DFT results

We ran DFT (r2SCAN) on monoclinic CaC₂-III and found that its dominant Raman mode frequency is 1921 cm^-1, its area percentage of the strongest Raman peak is 31, its scattering efficiency of the strongest Raman line is 450 ×10⁻⁹ per cm per sr, its Raman efficiency summed over all modes is 1500 ×10⁻⁹ per cm per sr and its average electronic contribution to the dielectric constant is 3.67.
We ran DFT (r2SCAN) on LaCO (C2/m) and found that its dominant Raman mode frequency is 1921 cm^-1, its area percentage of the strongest Raman peak is 32, its scattering efficiency of the strongest Raman line is 490 ×10⁻⁹ per cm per sr, its Raman efficiency summed over all modes is 1500 ×10⁻⁹ per cm per sr and its average electronic contribution to the dielectric constant is 4.34.
When CuPt-ordered Ga₂AsP (R3m) is calculated with DFT (r2SCAN), the dominant Raman mode frequency is 273 cm^-1, the area percentage of the strongest Raman peak is 35, the scattering efficiency of the strongest Raman line is 700 ×10⁻⁹ per cm per sr, the Raman efficiency summed over all modes is 2000 ×10⁻⁹ per cm per sr and the average electronic contribution to the dielectric constant is 10.33.
We ran DFT (r2SCAN) on α-quartz-type BAsO₄ and found that its dominant Raman mode frequency is 1018 cm^-1, its area percentage of the strongest Raman peak is 25, its scattering efficiency of the strongest Raman line is 140 ×10⁻⁹ per cm per sr, its Raman efficiency summed over all modes is 550 ×10⁻⁹ per cm per sr and its average electronic contribution to the dielectric constant is 3.07.